compound, space group, system, functional, E_surf [J m⁻²]
trigonal B4N2O3 (10-10) surface, #157, -, r2SCAN, 1.56
PtGa5Al3O14, P1, (01-1) surface, r2SCAN, 1.15